Zn₂CdMg₂Se₅ in I-4m2 by r²SCAN → electron band mass 0.16 m_e
Ag2HgSiS2Se2 in Fmm2 by TASK → electron band mass 0.19 m_e